Calculated properties

| formula | symmetry | functional | remark | energy of mixing ΔE<sub>mix</sub> (reference states: BaO<sub>2</sub> and SrO<sub>2</sub>, both in space group I4/mmm) [meV per atom] |
|---|---|---|---|---|
| BaSr<sub>3</sub>O<sub>8</sub> | Immm | PBEsol | doubtful: the cell and its end members may not have kept one structure | 14.87 |
| BaSrO<sub>4</sub> | Cmmm | HSE06 | doubtful: it includes the strain energy of another functional's geometry | 27.47 |